Computed values

r2SCAN on HSE06 geometries gives manganese substituting for silicon in 3C-silicon carbide (3C polytype, charge 0, spin 3/2, about Cs symmetry, nucleus: C with 3 Si at 1.87 to 1.89 Å and 1 Mn at 1.97 Å, 1.97 Å from the atom with the most spin, mean of 2 alike) (remark: in a test radical the isotropic part was over 25% off the all-electron value) a carbon-13 contact hyperfine coupling of -16.8 MHz and a dipolar ¹³C hyperfine coupling constant T (A∥ = a_iso + 2T) of -3.11 MHz.